The reaction AlMe2(OiPr) → C5H12AlO* + H* (by C-H scission; AlMe2(OiPr) = isopropoxodimethylaluminium) on clean Cu(111) (surface cell area 0.88 nm²) was studied in RPBE//r2SCAN+rVV10 (remark: not checked against measurements), where its adsorbed-product state energy with respect to the isolated reactants equals 0.74 eV. The reaction O-H* + Hf(NMe2)4 → O-Hf(NMe2)3* + HNMe2 (Hf(NMe2)4 = tetrakis(dimethylamido)hafnium) on hydroxylated monoclinic ZrO₂ (1̄11) surface with a bridging OH density of 4.5 nm⁻² (surface cell area 1.33 nm²) was studied in rev-vdW-DF2//r2SCAN+rVV10 (remark: not checked against measurements; the gaseous product is hardly bound there), where its adsorbed-product state energy with respect to the isolated reactants equals -2.60 eV. Within optB88-vdW//rev-vdW-DF2, the loss of one H atom from adsorbed N(CH₃)₂ to the Al/Ni-terminated NiAl(110) surface, leaving CH₃NCH₂* and H* (remark: not checked against measurements) is found to have an energy of reaction with all species adsorbed separately of 0.27 eV. the reaction AlCpCl2* → AlCpCl* + Cl* on Al/Co-terminated CoAl(110) was studied in optB88-vdW//rev-vdW-DF2 (remark: this method puts whole depositions too far uphill), where its energy of reaction with all species adsorbed separately equals -0.09 eV. Within HSE06-D3(BJ)//r2SCAN+rVV10, the reaction O-H* + AlCl3 → O-AlCl2* + HCl on methylated amorphous SiO2 (a model of SiOCH), with 2.8 Si-CH3 and 1.4 OH per nm² (1.45 nm² cell) (remark: not checked against measurements; one patch of a glass that a learned potential made; the slab may have a lower form) is found to have an adsorbed-product state energy with respect to the isolated reactants of -0.86 eV, a ΔE, separated reactants → separated products of -0.33 eV and an energy of desorption of the volatile product of 0.53 eV. The reaction Mo(cht)(CO)3 → Mo(cht)(CO)2* + CO* (Mo(cht)(CO)3 = tricarbonyl(cycloheptatriene)molybdenum) on clean Mo(110) (surface cell area 1.12 nm²) was studied in RPBE//r2SCAN+rVV10 (remark: not checked against measurements), where its ΔEr for forming the adsorbed products from the non-interacting reactants, with the surface annealed equals -2.84 eV. the reaction Ru(tmm)* → Ru(CH2C(CH)CH2)* + H* on Ru(10-11) (tmm: trimethylenemethane) was studied in r2SCAN+rVV10//rev-vdW-DF2 (remark: this method puts whole depositions too far uphill), where its energy of reaction with all species adsorbed separately equals -0.29 eV. Ta(NH₂)I₃* → Ta(NH₂)I₂* + I* on the N-terminated ε-TaN(101̄1) surface was studied in RPBE//rev-vdW-DF2 (remark: this method puts whole depositions too far uphill), where its energy of reaction with all species adsorbed separately equals -0.78 eV. the dissociation of adsorbed CHNH into adsorbed CNH and H on Ir(111) was studied in optB88-vdW//rev-vdW-DF2 (remark: not checked against measurements), where its energy of reaction with all species adsorbed separately equals 0.12 eV. Within RPBE//rev-vdW-DF2, SiIN(C(CH₃)(NCH(CH₃)₂))(CH(CH₃)₂)* → iPr-amd* + SiI* on the Si-terminated CoSi₂(111) surface (iPr-amd: N,N'-diisopropylacetamidinate) (remark: not checked against measurements) is found to have an energy of reaction with all species adsorbed separately of 0.07 eV. Within optB88-vdW//rev-vdW-DF2, the dissociation of adsorbed CHCCHCO into adsorbed CHCCHC and O on Rh(111) (remark: not checked against measurements) is found to have an energy of reaction with all species adsorbed separately of 0.17 eV. The reaction O-H* + Hf(NO3)4 → O-Hf(NO3)3* + HNO3 on OH- and NH-terminated β-Si₃N₄(0001) (6.0 OH/nm², 6.0 NH/nm²) (surface cell area 1.50 nm²) was studied in optB88-vdW//r2SCAN+rVV10 (remark: not checked against measurements; the slab has a lower form), where its adsorbed-product state energy with respect to the isolated reactants equals -0.78 eV, its ΔE, separated reactants → separated products equals -0.13 eV, its annealed-surface reaction energy, separated reactants to separated products equals -0.28 eV and its energy of desorption of the volatile product equals 0.65 eV. AlH(CH₃)₂I* → AlH(CH₃)I* + CH₃* on Al/Sc-terminated Al₃Sc(111) was studied in r2SCAN+rVV10//rev-vdW-DF2 (remark: this method puts whole depositions too far uphill), where its energy of reaction with all species adsorbed separately equals -0.14 eV. The reaction GeH4 → GeH3* + H* (opening one of the surface's Si-Si bonds) on 2×1-reconstructed Si(100) with both atoms of each dimer terminated by one H apiece (surface cell area 1.18 nm²) was studied in ωB97M-V//r2SCAN+rVV10 (remark: not checked against measurements), where its adsorbed-product state energy with respect to the isolated reactants equals -0.37 eV. the loss of one H atom from adsorbed Ir(CH₂CHCH₂)(CO)₃ to the Al/Ir-terminated IrAl(110) surface, leaving Ir(CH₂CHCH)(CO)₃* and H* was studied in rev-vdW-DF2 (remark: this method puts whole depositions too far uphill), where its energy of reaction with all species adsorbed separately equals 0.08 eV. The etch step *PtF4 + *F → PtF5(g) (the Pt is an adatom, and takes F from the terrace) on Pt(111) + 0.9 F nm⁻² (terrace) (1.07 nm² supercell) was studied in rev-vdW-DF2//r2SCAN+rVV10 (remark: not checked against measurements; its electronic state is in doubt; the initial surface has a lower form; the open-shell product is less sure), where its energy of reaction with the products at infinite separation equals 3.56 eV.